First-principles data

When BiSbSeTe₂ [#44] is calculated with r2SCAN (remark: doubtful: it includes the strain energy of another functional's geometry), the energy of formation is -0.01 eV/atom.